## CsBC4N4 in C2/c, neutral B vacancy, 40-atom cell
GGA-PBEsol results
total magnetic moment per cell: 1 μ_B
largest single-site spin moment (m_max): 0.086 μ_B